* Pr2O2Te in I4/mmm: r²SCAN density 6.71 g/cm³, energy above competing phases -186 meV/atom
* tetragonal Tl$_{2}$CdSiTe$_{4}$ in I$\bar{4}$2m: HSE06 with spin-orbit coupling theoretical band gap 0.83 eV
* monoclinic ordered Hg$_{0.2}$Zn$_{0.8}$O in C2/c: r²SCAN net magnetic moment 0.00 μB per atom
* trigonal NaZr$_{2}$S$_{3}$Cl$_{3}$ in P31m: r2SCAN+rVV10 volume 24.6 Å³ per atom
* cubic calcium palladium silicide (CaPdSi) in P2$_{1}$3: r²SCAN volume 21.3 Å³ per atom
* Li2YCu2Si2 in P63/mmc: r²SCAN density 4.20 g/cm³, energy above competing phases 28 meV/atom, cohesive energy 3.94 eV/atom, states at Fermi level 0.36 per eV per atom
* monoclinic U-Re-Be compound URe$_{26}$Be in Pm: the learned potential PET-OMATPES, at its own relaxed structure and not DFT's volume in a learned potential, at its own relaxed structure 14.90 Å³ per atom, formation energy in a learned potential, at its own relaxed structures 0.058 eV per atom, energy above rivals in a learned potential, at its own relaxed structures 98 meV per atom
* In4SiF8 in P-1: r²SCAN volume 16.9 Å³ per atom